Simulation summary

| Crystal | System | Theory | Remark | Reaction energy for dissociation at 0 K [eV] |
|---|---|---|---|---|
| the gas-phase dissociation Ir(cod)⁺ → Ir + cod⁺ | cod: 1,5-cyclooctadiene | ωB97M-V//ωB97X-D3(BJ) | not checked against measurements; includes a large, rough spin-orbit shift | 5.68 |
| gas-phase dissociation GeH(OMe)2⁺ → GeH(OMe) + OCH3⁺ (rearranged) | - | ωB97M-V//ωB97X-D3(BJ) | not checked against measurements | 2.17 |
| fragmentation pathway [SO(OH)]⁺ → S(OH) + [O]⁺ (gas phase) | - | ωB97M-V//ωB97X-D3(BJ) | not checked against measurements; unsure, as CCSD(T) disagrees | 9.99 |
| gas-phase dissociation Ge(OH)(hfac)⁺ → Ge(hfac) + OH⁺ | hfac: hexafluoroacetylacetonato | ωB97M-V//ωB97X-D3(BJ) | not checked against measurements | 7.64 |
| gas-phase dissociation GaHEt2⁻ → GaHEt + C2H5⁻ | - | ωB97M-V//ωB97X-D3(BJ) | not checked against measurements; the ion is at best metastable | 3.21 |
| the gas-phase dissociation SnCl3Br⁺ → SnCl2Br⁺ + Cl | - | ωB97M-V//ωB97X-D3(BJ) | not checked against measurements | 1.25 |
| gas-phase dissociation HfCp2F2⁻ → HfCpF2 + Cp⁻ | - | ωB97M-V//ωB97X-D3(BJ) | not checked against measurements; more diffuse functions might bind the anion more; the ion is at best metastable; a dipole-bound anion wouldn't show in this basis | 2.01 |
| gas-phase dissociation ZnCl(Me-amd)⁺ → ZnCl + Me-amd⁺ (rearranged) | Me-amd: N,N'-dimethylacetamidinato | ωB97M-V//ωB97X-D3(BJ) | not checked against measurements | 4.06 |
| dissociation of GeCl2(NH2)⁻ into GeCl(NH2) and Cl⁻ in the gas phase | - | ωB97M-V//ωB97X-D3(BJ) | not checked against measurements | 1.44 |
| gas-phase dissociation SnMe3(OiPr)⁺ → SnMe3 + OiPr⁺ (rearranged) | - | ωB97M-V//ωB97X-D3(BJ) | not checked against measurements | 0.74 |
| gas-phase dissociation hmds⁻ → (CH3)3SiN + SiMe3⁻ | parent molecule: bis(trimethylsilyl)aminyl radical | ωB97M-V//ωB97X-D3(BJ) | not checked against measurements | 6.14 |
| gas-phase dissociation Sn(OtBu)2⁻ → Sn(OtBu) + OtBu⁻ | - | ωB97M-V//ωB97X-D3(BJ) | not checked against measurements | 2.48 |
| gas-phase dissociation HfCp2Br2⁻ → HfCp2Br⁻ + Br | - | ωB97M-V//ωB97X-D3(BJ) | not checked against measurements | 4.28 |
| the gas-phase dissociation TaCpCl4⁻ → TaCpCl3⁻ + Cl | - | ωB97M-V//ωB97X-D3(BJ) | not checked against measurements; a ground state's spin is unsure | 4.22 |
| dissociation of P(O)H⁻ into PH and O⁻ in the gas phase | - | ωB97M-V//ωB97X-D3(BJ) | not checked against measurements | 5.46 |
| the gas-phase dissociation LaH2(OH)⁺ (rearranged) → LaH2 + OH⁺ | - | ωB97M-V//ωB97X-D3(BJ) | not checked against measurements | 12.26 |
| gas-phase dissociation BCl(NMe2)⁺ → BCl⁺ + NMe2 | - | ωB97M-V//ωB97X-D3(BJ) | not checked against measurements | 7.22 |
| the gas-phase dissociation AlMe2(SiCl3)⁻ → AlMe2 + SiCl3⁻ | - | ωB97M-V//ωB97X-D3(BJ) | not checked against measurements | 1.27 |
| fragmentation of gaseous RuO2(OH)2⁺ to RuO(OH)2⁺ and a neutral O atom | - | ωB97M-V//ωB97X-D3(BJ) | not checked against measurements; unsure, as CCSD(T) disagrees | 2.83 |
| the gas-phase dissociation WF2Cl⁺ → WF2 + Cl⁺ | - | ωB97M-V//ωB97X-D3(BJ) | not checked against measurements; a ground state's spin is unsure | 8.39 |
| the gas-phase dissociation SiCl3(NHtBu)⁺ → SiCl2(NHtBu)⁺ + Cl | - | ωB97M-V//ωB97X-D3(BJ) | not checked against measurements | 2.50 |
| gas-phase fragmentation of the MoOCl4⁻ anion to MoCl4⁻ and atomic oxygen | - | ωB97M-V//ωB97X-D3(BJ) | not checked against measurements; unsure, as CCSD(T) disagrees | 6.06 |
| the gas-phase dissociation GaMeBr2⁻ → GaBr2⁻ + CH3 | - | ωB97M-V//ωB97X-D3(BJ) | not checked against measurements | 1.21 |
| gas-phase dissociation B2Cl4⁻ → BCl2⁻ + BCl2 | parent molecule: diboron tetrachloride | ωB97M-V//ωB97X-D3(BJ) | not checked against measurements | 4.81 |